First-principles data

When RbRaF6 (Pm-3) (+2% uniaxial strain along [001]) is calculated with vdW-DF-cx, the electronic density of states near the Fermi level (within about 0.2 eV) is 1.412 states/eV per atom, the strain-induced change in total energy is 0.607 meV/atom and the tension-positive uniaxial stress is 0.625 GPa.
We ran HSE on BaCaCuGa (R3m) and found that its atomic volume is 33.6 A^3/atom.
We ran PET-OMat-S (machine-learned potential) on Nb2TiCN2 (I4/mmm) and found that its C44 is 106.3 GPa, its Voigt-Reuss-Hill Poisson ratio ν_VRH is 0.262, its polycrystalline P-wave velocity is 8.055 km/s, its polycrystalline shear wave velocity is 4.572 km/s and its elastic Debye temperature θ_D is 682.8 K.
When Sc₆Sb₂PS₃ (C2/m) is calculated with r²SCAN, the electronic density of states near the Fermi level (within about 0.4 eV) is 0.413 states/eV per atom.
When TiMo2Ru (Immm) is calculated with r²SCAN+rVV10, the electronic density of states near the Fermi level (within about 0.2 eV) is 0.608 states/eV per atom and the mean Fermi velocity ⟨v_F⟩ is 5.835 10⁵ m/s.
When NaSr₂RbCl₆ (R3) is calculated with TPSS, the calculated energy gap is 5.74 eV.
When stannite Cu₂HgGeS₄ (I-42m) (ε_[110] = -1.5%, uniaxial) is calculated with HSE, the calculated energy gap is 1.23 eV. Measurements on unstrained Cu2HgGeS4 (high-temperature orthorhombic, Pmn21) find a band gap of 1.6 eV.
When Hf₂Rh (P-3m1) is calculated with optB88-vdW, the electronic density of states near the Fermi level (within about 0.2 eV) is 1.414 states/eV per atom.
We ran HSE on AlB2-type magnesium diboride (ε_[11-20] = +1.5%, uniaxial) (remark: doubtful: the k-mesh, or the interpolation on it, may be too coarse) and found that its softest optical mode frequency at q = 0 (negative if unstable) is 277.4 1/cm.
When In₅As₂PSO₂ (Pmm2) is calculated with N12, the frequency of the highest optical mode at Γ in the computed cell is 504.8 1/cm.
When LaSeF (P63mc) is calculated with GGA-PBEsol, the softest optical mode frequency at q = 0 (negative if unstable) is 26.59 1/cm, the mean clamped-ion dielectric constant is 5.204, the zero-frequency electronic refractive index (directional average) is 2.281 and the optical birefringence (extraordinary minus ordinary) is 0.140.
We ran RPA@r²SCAN on B2 AuZn and found that its E_f is -0.25 eV atom⁻¹. Experimentally, AuZn (Pm-3m) has a formation enthalpy of -0.239 eV/atom (298 K).
When Mg₂Cd₄TeSSe₄ (C2/m) (under biaxial strain of -1.5% in the (001) plane) is calculated with GGA-PBEsol, the atomic volume is 21.7 A^3/atom.
When V₂CuSi (P4/mmm) (fixed V₂CuAl cell) is calculated with AM05, the electronic density of states near the Fermi level (within about 0.2 eV) is 0.567 states/eV per atom.
When In₂ZrF₆ (C2/m) (ε_[100] = -1%, uniaxial) is calculated with GGA-PBEsol, the softest optical mode frequency at q = 0 (negative if unstable) is 31.99 1/cm, the mean clamped-ion dielectric constant is 3.364 and the zero-frequency electronic refractive index (directional average) is 1.834.
When TiAuAl (P-6m2) is calculated with r²SCAN+rVV10, the basal-plane ρλ is 18.85 10⁻¹⁶ Ω m² and the ρ × λ parallel to the c axis is 8.280 10⁻¹⁶ Ω m².